First-principles data

Task: estimate the PET-OMat-S (machine-learned potential) result for PtNi<sub>4</sub> in R-3m.
Answer: lowest zone-center optical phonon frequency (negative if imaginary) 65.10 cm⁻¹

Q: What does DFT-LDA give for K2ZnZrS4 in F-43m?
A: The E<sub>form</sub> is -1.03 eV per atom.

Q: What does PET-OMat-S (machine-learned potential) give for RuCoPtSi<sub>6</sub> in Imm2 (remark: doubtful: it relaxed to a cell whose proportions differ from the given one's by over 8%)?
A: The arithmetic mean of the Voigt and Reuss shear moduli is 55.39 GPa, the modulus of elasticity (Hill average) is 147.8 GPa, the Voigt-Reuss-Hill Poisson ratio ν<sub>VRH</sub> is 0.334, the polycrystalline longitudinal sound velocity is 5.788 km/s, the transverse sound velocity v<sub>t</sub> of the polycrystalline aggregate is 2.887 km/s and the Debye temperature Θ<sub>D</sub> from the average sound velocity is 395.1 K.

Task: estimate the GFN1-xTB (tight binding) result for NbWSe4 in C2/m (+1% biaxial strain in the (100) plane).
Answer: calculated energy gap 0.00 eV

Task: estimate the r²SCAN+D3(BJ) result for SrIn in Pm-3m.
Answer: atomic volume 32.6 Å³/atom

Task: estimate the DFT (PBEsol) result for CoPtAl2 in Pmc21.
Answer: atomic volume 13.5 Å³/atom

Q: What does r2SCAN meta-GGA give for ZrTiMo<sub>2</sub>Si<sub>4</sub> in Pmm2?
A: The E<sub>form</sub> is -0.30 eV per atom.

Task: estimate the DFT (PBE) result for HfSi5N8 in R-3m.
Answer: electron effective mass 0.45 m_0

Q: What does r²SCAN+D3(BJ) give for TaMoSn<sub>2</sub>S<sub>8</sub> in Pmm2 (+0.5% (010) biaxial strain)?
A: The longest Ta–neighbour distance in the first coordination sphere is 2.477 Å and the ε<sub>⊥</sub> (normal to the (010) plane) is -0.224 %.

Q: What does PET-OMat-S (machine-learned potential) give for MnFe<sub>2</sub>Pt<sub>2</sub>Co<sub>7</sub> in Pmm2?
A: The lowest zone-center optical phonon frequency (negative if imaginary) is 81.05 cm⁻¹.

Task: estimate the MACE-MPA-0 (machine-learned potential) result for Pb<sub>5</sub>MgS<sub>4</sub>Se<sub>2</sub> in Amm2 (remark: doubtful: it includes the strain energy of another functional's geometry).
Answer: E<sub>form</sub> -0.55 eV per atom

Q: What does DFT (PBEsol) give for CuGaSTe in R3m?
A: The calculated density is 5.459 g/cm3, the avg. NN distance r<sub>NN</sub> is 2.344 Å, the a is 3.969 Å, the c lattice constant is 19.59 Å and the average Cu-site bond length (3 nearest neighbors) is 2.317 Å.

Q: What does PET-MAD-S 1.6 (machine-learned potential) give for Ti<sub>2</sub>NbN<sub>3</sub> in Pmmn?
A: The atomic volume is 9.9 Å³/atom.

Q: What does DFT (PBEsol) give for Ga3AlN4 in P-43m?
A: The atomic volume is 11.1 Å³/atom.

Q: What does r2SCAN meta-GGA give for ordered Si<sub>0.5</sub>Ge<sub>0.5</sub> in I-4m2 (remark: doubtful: it includes the strain energy of another functional's geometry)?
A: The E<sub>form</sub> is 0.45 eV per atom.

Q: What does DFT (PBEsol) give for trigonal Sc2BiLaO6 in P-3m1, no. 164?
A: The calculated smallest valence-to-conduction band gap at the same k-point is 2.128 eV.